DFT results

## chlorine incorporated in place of oxygen in an amorphous InGaZnO₄ network quenched at 3 kelvin per picosecond, charge +1, as a chloride ion, with Cl bonded to Ga at 2.31 Å, Zn at 2.34 Å, In at 2.73 Å
DFT (r2SCAN) results
remark: a learned potential made the glass
ω_max of the defect (harmonic, host fixed): 273 cm-1
q_Bader of that Cl: -0.62 e